Calculated properties

We ran DFT (PBEsol) on NiIr (space group P4/mmm) (1 + 1 superlattice) and found that its density of states within about 0.4 eV of the Fermi energy is 1.428 states/eV per atom.
We ran LAK on TiHfGe2Si2 (space group #22) (1:1 superlattice) and found that its density of states within about 0.4 eV of the Fermi energy is 0.316 states/eV per atom.